Calculated properties

[r2SCAN+rVV10] amorphous SiO2 with an areal fluorine density of 4.1 atoms/nm², etch step (*O)SiF3 + CHF3(g) → *OCHF2 + SiF4(g) (CHF3 breaking the last Si-O back bond; once the site has reacted with 1 HF), at the Si that starts bonded to F at 1.56, F at 1.57, F at 1.57 and O at 1.61 Å, whose 1.61 Å bond breaks, 1.45 nm² cell (remark: one patch of a glass that a learned potential made; one site of one small amorphous model; the surface is metastable, as it has a lower form; so low a frequency is only rough): lower bound on the transition state's imaginary frequency = 123 cm-1
[r2SCAN] bixbyite In2O3 (space group Ia-3), interstitial H next to interstitial O, in its lowest form at each charge (remark: the pair may not be bound; not checked against measurements): relaxation volume (charge +2, Fermi level at the valence band top) = 13.8 Å³, relaxation volume (charge +2, Fermi level at the conduction band bottom) = 24.6 Å³
[r2SCAN-D4//rev-vdW-DF2] sublimation of 2 ZnCl2(s) to Zn2Cl4(g), framework structure, space group I-42d, 2 formula units per primitive cell (remark: the same calculation in rev-vdW-DF2 missed its lab check on differences between like compounds): static sublimation energy (no vibrations) = 205.1 kJ/mol, sublimation enthalpy at 298 K = 200.2 kJ/mol
[HSE06 on r2SCAN+rVV10 geometries] free-standing (112) slab of tetragonal (P42/nmc) Hf0.5Zr0.5O2 with 8 cation layers, indexed on a 3.6 × 3.6 × 5.2 Å cell, Hf and Zr in alternate planes, with 1 × (O replaced by NH) on each face per 37 Å² cell (remark: not checked against measurements; it may have no barrier to the lower form; sensitive to the arrangement of H; only metastable; the k-mesh can miss a band edge): ionisation energy (face with the higher vacuum level) = 6.09 eV, ionisation energy (face with the lower vacuum level) = 5.35 eV, electron affinity (face with the higher vacuum level) = 2.17 eV, electron affinity (face with the lower vacuum level) = 1.43 eV, calculated band gap (counting any surface states) = 3.92 eV
[HSE06 (relaxed in HSE06)] oxygen interstitial in a-InGaZnO4, at a site where it rests at charge 0 as a peroxide ion, with O bonded to Ga at 1.91 Å, Ga at 2.08 Å, and O bonded to Zn at 2.00 Å, In at 2.17 Å, Fermi level at the conduction band minimum, against ½O2 (remark: a learned potential made the glass; not checked against measurements, and a related check on crystals missed; one site in one model; includes a lasting rearrangement of the glass): formation energy (charge -2) = -1.04 eV
[r2SCAN] substitutional Rh on the Ta site in amorphous Ir45Ta55, mean over sites (remark: not checked against measurements; a learned potential made the glass; only 2 sites gave a value; sites were chosen for an easy hop of the host's atom): binding energy to a neighbouring Ta vacancy (positive if they attract) = -0.73 eV, barrier to hop into a neighbouring Ta vacancy = 0.51 eV
[r2SCAN+rVV10] SiMe2Cl2 adsorbed on bare RuAl(110), coverage 1.00 per nm², intact (remark: this method missed its lab check; at best metastable, as a reacted form is lower in r2SCAN+rVV10): adsorption energy (negative if bound) = -0.97 eV
[CCSD(T)//ωB97X-D3(BJ)] the gas-phase dissociative ionization e⁻ + SnH2(NH3) → SnH2 + NH3⁺ + 2 e⁻ (remark: not checked against measurements): thermochemical threshold energy at 0 K = 10.92 eV
[ωB97M-V/C-PCM//B3LYP-D4] Si-N bond-breaking reaction in wet etching of silicon nitride by aqueous F⁻ (cluster model Si(NH2)2F-NHSiH3), 2 further explicit waters, etchant at 1 mol/L, a second alternative to the lowest path found, associative path (remark: this method missed its lab check; ωB97M-V's Si-N barriers are far below those from measured etch rates): Gibbs energy barrier at 25 °C (largest rise from the reactants or any minimum reached first) = 72.8 kJ/mol
[r2SCAN] cubic diamond (C), Ge_C defect, neutral: distance from Ge to C (the 4 nearest C) = 1.78 Å, stretching force constant between Ge and C (the 4 nearest C) = 30.4 eV/Å²
[transition-state theory on optB88-vdW//r2SCAN+rVV10] NH2/NH-terminated amorphous Si3N4 (4.3 NH2/nm², 4.3 NH/nm²), Mo(CO)6 adsorbed on a full inhibitor layer of HCOOH (bound by HCOOH + NH2* → CHO2* + NH3; 4.3 per nm²), 1.16 nm² cell, gas at 10 Pa (remark: not checked against measurements; one patch of a glass that a learned potential made; the slab has a lower form; with estimated vibrations): log10 of the equilibrium fractional coverage by the intact molecule, ignoring reactions (250 °C) = -6.5
[scalar-relativistic Hartree-Fock] Mg + Te system (two neutral atoms in free space), lowest electronic state found, classical scattering by the repulsive part of the potential, by centre-of-mass energy (remark: not checked against measurements; the basis may hold a barely bound electron too tightly): momentum-transfer cross section (at 3000 eV) = 0.546 Å²